DFT results

(Al, Ti)-codoped HfO<sub>2</sub> in the antipolar Pbca structure (12.5% and 6.25% cation substitution, respectively, with compensating vacancies at 3.12% of O sites), fully relaxed, single Hf<sub>26</sub>Al<sub>4</sub>Ti<sub>2</sub>O<sub>62</sub> SQS / HSE06 on r²SCAN+rVV10 geometries (remark: not checked against measurements) / calculated electronic band gap (counting any defect levels) 4.4 eV
monoclinic P21/c HfO<sub>2</sub> doped with 25% Zr on the cation sites, fully relaxed, single Hf<sub>24</sub>Zr<sub>8</sub>O<sub>64</sub> SQS / DFT-LDA / calculated electronic band gap (counting any defect levels) 3.8 eV
polar orthorhombic ZrO<sub>2</sub> (space group 29) with cation-site Mg at 3.12% and compensating O vacancies on 1.56% of the O sublattice, coherent with the (001) plane of the polar phase at -1% biaxial strain, in its own most stable orientation, one SQS supercell (Zr<sub>31</sub>MgO<sub>63</sub>) / HSE06 on r²SCAN+rVV10 geometries (remark: not checked against measurements) / calculated electronic band gap (counting any defect levels) 5.2 eV
polar orthorhombic (Pca21) HfO2 with Sc on 6.25% of the cation sites, compensating vacancies on 1.56% of the O sites and uncompensated vacancies on 1.56% of the O sites, stress-free, one quasi-random Hf30Sc2O62 cell / HSE (remark: not checked against measurements) / calculated electronic band gap (counting any defect levels) 2.5 eV
Ga-Ta co-doped Pbcn Hf<sub>0.5</sub>Zr<sub>0.5</sub>O<sub>2</sub> (6.25 cat.% Ga, 6.25 cat.% Ta), fully relaxed, single Hf<sub>14</sub>Zr<sub>14</sub>Ga<sub>2</sub>Ta<sub>2</sub>O<sub>64</sub> SQS / GGA-PBEsol (remark: not checked against measurements) / calculated electronic band gap (counting any defect levels) 4.1 eV
Ga-doped wurtzite Al<sub>0.75</sub>Sc<sub>0.25</sub>N with Ga on 16.7% of cation sites, (0001) film under +3% biaxial strain, one quasirandom Al<sub>28</sub>Sc<sub>12</sub>Ga<sub>8</sub>N<sub>48</sub> supercell, lowest of the unconstrained polarization-reversal paths found, 48 f.u. reversed / HSE06 on r²SCAN+rVV10 geometries / calculated electronic band gap (at the transition state) 3.8 eV
a (110) superlattice of rutile TiO2 and SnO2, 2 and 1 cation planes in turn, stress-free, space group P2/m / DFT-LDA (remark: not checked against measurements; the rutile cell can't hold a distortion that may lower it) / calculated electronic band gap 2.1 eV
orthorhombic antipolar Hf<sub>0.5</sub>Zr<sub>0.5</sub>O<sub>2</sub> (space group No. 61, Pbca) containing yttrium on 6.25% of its cation sites and charge-balancing oxygen vacancies on 1.56% of its O sites, coherent with the (111) plane of the polar phase at +1% biaxial strain, in its own most stable orientation, one SQS supercell (Hf<sub>15</sub>Zr<sub>15</sub>Y<sub>2</sub>O<sub>63</sub>) / HSE06 on r²SCAN+rVV10 geometries (remark: not checked against measurements) / calculated electronic band gap (counting any defect levels) 5.1 eV
MoSe<sub>2</sub>/MoSe<sub>2</sub>/WSe<sub>2</sub> trilayer (bottom to top) with AbA CaC AbA stacking, stacking listed bottom to top, anions in uppercase, layers strained to a common in-plane lattice constant / HSE06 on r²SCAN+rVV10 geometries (remark: not checked against measurements) / calculated electronic band gap 1.6 eV
P42/nmc-phase Hf<sub>0.5</sub>Zr<sub>0.5</sub>O<sub>2</sub> whose cation sites are 6.25% Ca and whose O sites are 3.12% vacant, the vacancies compensating the dopant, coherent with the (111) plane of the polar phase at +2% biaxial strain, in its own most stable orientation, one SQS supercell (Hf<sub>15</sub>Zr<sub>15</sub>Ca<sub>2</sub>O<sub>62</sub>) / HSE06 on r²SCAN+rVV10 geometries (remark: not checked against measurements; the tetragonal cell is distorted, and is tetragonal only on average) / calculated electronic band gap (counting any defect levels) 5.5 eV
zinc blende AlN with Ca on 16.7% of the cation sites and Zr on 16.7% of the cation sites, stress-free, one quasi-random Al32Ca8Zr8N48 cell / HSE06 on r²SCAN+rVV10 geometries (remark: this method missed its lab check) / calculated electronic band gap (counting any defect levels) 2.8 eV
polar orthorhombic ZrO<sub>2</sub> (space group 29) with a cation-site Te fraction of 3.12%, no applied stress, one quasirandom Zr<sub>31</sub>TeO<sub>64</sub> supercell, lowest-energy route found for polarity inversion of 32 f.u., path unconstrained / HSE06 on r²SCAN+rVV10 geometries / calculated electronic band gap (at the transition state) 4.6 eV
wurtzite GaN with Zn on 16.7% of the cation sites and Hf on 16.7% of the cation sites, stress-free, one quasi-random Ga32Zn8Hf8N48 cell / DFT-LDA (remark: the same calculation in HSE06 missed its lab check) / calculated electronic band gap (counting any defect levels) 1.4 eV
bilayer of WSSe (S-W-Se from the bottom) in AbA CaC stacking, anion positions in capital letters, lowest atomic plane first / HSE06 on r²SCAN+rVV10 geometries (remark: not checked against measurements) / calculated electronic band gap 1.4 eV
cation-codoped polar orthorhombic ZrO<sub>2</sub> containing Ba (3.12% of cation sites) and Ta (6.25% of cation sites), fully relaxed, single Zr<sub>29</sub>Ta<sub>2</sub>BaO<sub>64</sub> SQS / GGA-PBEsol (remark: not checked against measurements) / calculated electronic band gap (counting any defect levels) 3.4 eV
180° domain wall parallel to (31-40) in InN (wurtzite, P6_3mc), IDB*-type boundary kinked every 3½ cells, advancing by displacement of its kinks, biaxially strained by -2% in the plane normal to the polar axis / r²SCAN+rVV10 (remark: not checked against measurements; one structure has almost no gap; small changes of the gap are unreliable) / calculated electronic band gap (of a single domain, on the supercell's k-mesh) 0.0 eV / calculated electronic band gap (with the walls, on the supercell's k-mesh) 0.1 eV / upward shift of the valence band top from its single-domain position 0.01 eV / change in conduction band minimum from the single-domain value 0.05 eV
Ge:ZrO<sub>2</sub> in the antipolar Pbca phase, 6.25 cation% Ge, coherent with the (001) plane of the polar phase at +2% biaxial strain, in its own most stable orientation, one SQS supercell (Zr<sub>30</sub>Ge<sub>2</sub>O<sub>64</sub>) / HSE06 on r²SCAN+rVV10 geometries (remark: not checked against measurements) / calculated electronic band gap (counting any defect levels) 4.7 eV
layered hexagonal AlN alloyed with Zn and Zr (25% and 25% of the cation sublattice, respectively), flat layers imposed, fully relaxed, single Al<sub>24</sub>Zn<sub>12</sub>Zr<sub>12</sub>N<sub>48</sub> SQS / r²SCAN+rVV10 (remark: the same calculation in HSE06 missed its lab check) / calculated electronic band gap (counting any defect levels) 1.1 eV
antipolar Pbca-HfO<sub>2</sub> with 4.69% O-site vacancies that are not charge-compensated, Hf<sub>32</sub>O<sub>61</sub> periodic cell, no epitaxial constraint, relaxed lattice / HSE06 on r²SCAN+rVV10 geometries (remark: not checked against measurements) / calculated electronic band gap (counting any defect levels) 1.9 eV
perovskite SrZrO3, (001) film at 0% biaxial strain, space group Pnma / DD-PBE0 on r²SCAN+rVV10 geometries (remark: not checked against measurements) / calculated electronic band gap 5.8 eV
Ca-doped anatase TiO<sub>2</sub> with 1 Ca substituting for Ti and 1 oxygen vacancy per 8 formula units, space group Cm, lowest-energy configuration sampled, fully relaxed at zero pressure / r²SCAN+rVV10 (remark: not checked against measurements; the anatase cell is probably only metastable) / calculated electronic band gap 2.8 eV
wurtzite GaN with Li on 12.5% of the cation sites and Nb on 12.5% of the cation sites, stress-free, one quasi-random Ga36Li6Nb6N48 cell, lowest unconstrained path found for polarization reversal in 48 formula units / HSE06 on r²SCAN+rVV10 geometries (remark: the saddle is unconfirmed) / calculated electronic band gap (at the transition state) 1.1 eV
t-Hf<sub>0.5</sub>Zr<sub>0.5</sub>O<sub>2</sub> (P42/nmc), coherent with the (101) plane of the polar phase at -1% biaxial strain, in its own most stable orientation, one SQS supercell (Hf<sub>16</sub>Zr<sub>16</sub>O<sub>64</sub>) / HSE06 on r²SCAN+rVV10 geometries (remark: not checked against measurements) / calculated electronic band gap 6.0 eV
Ba-substituted perovskite SrTiO<sub>3</sub> (3 Ba on Sr sites per 4 formula units), lowest arrangement found, (111) film clamped to the lattice of SrRuO3, space group Pm / DFT-LDA (remark: not checked against measurements; for one orientation of the dopants) / calculated electronic band gap 1.9 eV
ZB GaN containing 16.7% beryllium and 16.7% tin (cation basis), fully relaxed, single Ga<sub>32</sub>Be<sub>8</sub>Sn<sub>8</sub>N<sub>48</sub> SQS / r²SCAN+rVV10 (remark: the same calculation in HSE06 missed its lab check) / calculated electronic band gap (counting any defect levels) 1.7 eV
monoclinic P21/c ZrO<sub>2</sub> doped with 12.5% Ti on the cation sites, coherent with the (111) plane of the polar phase at 0% biaxial strain, in its own most stable orientation, one SQS supercell (Zr<sub>28</sub>Ti<sub>4</sub>O<sub>64</sub>) / HSE06 on r²SCAN+rVV10 geometries (remark: not checked against measurements; the monoclinic phase is strongly distorted) / calculated electronic band gap (counting any defect levels) 4.9 eV
polar orthorhombic ZrO<sub>2</sub> (space group 29) with cation-site Gd at 6.25% and compensating O vacancies on 1.56% of the O sublattice, coherent with the (111) plane of the polar phase at +1% biaxial strain, in its own most stable orientation, one SQS supercell (Zr<sub>30</sub>Gd<sub>2</sub>O<sub>63</sub>) / HSE06 on r²SCAN+rVV10 geometries (remark: not checked against measurements; 4f levels left out) / calculated electronic band gap (counting any defect levels) 5.0 eV
layered hexagonal (held flat) Al0.75Sc0.25N with Y on 8.33% of the cation sites, clamped to the wurtzite phase's (0001) plane at 0% biaxial strain, one quasi-random Al32Sc12Y4N48 cell / HSE06 on r²SCAN+rVV10 geometries (remark: this method missed its lab check) / calculated electronic band gap (counting any defect levels) 2.6 eV
anatase TiO2 with 1 Er for Ti and 1 interstitial H in 8 formula units, lowest arrangement found, stress-free, space group Cm / DD-PBE0 on r²SCAN+rVV10 geometries (remark: not checked against measurements; 4f levels left out) / calculated electronic band gap 3.7 eV
polar orthorhombic ZrO<sub>2</sub> (space group 29) with cation-site Zn at 3.12% and compensating O vacancies on 1.56% of the O sublattice, (001)-oriented film at 0% biaxial strain, single Zr<sub>31</sub>ZnO<sub>63</sub> special quasirandom structure / HSE06 on r²SCAN+rVV10 geometries (remark: not checked against measurements) / calculated electronic band gap (counting any defect levels) 5.0 eV
CaTiO<sub>3</sub> (perovskite, 8 f.u. cell, 4 La in place of Ca, 4 Al in place of Ti), SG P1, 1 SQS cell, unstressed / DD-PBE0 on r²SCAN+rVV10 geometries (remark: not checked against measurements) / calculated electronic band gap 4.2 eV
B-doped wurtzite GaN with B on 4.17% of cation sites, (0001)-oriented film at -1% biaxial strain, single Ga<sub>46</sub>B<sub>2</sub>N<sub>48</sub> special quasirandom structure / HSE06 on r²SCAN+rVV10 geometries (remark: this method missed its lab check) / calculated electronic band gap (counting any defect levels) 3.4 eV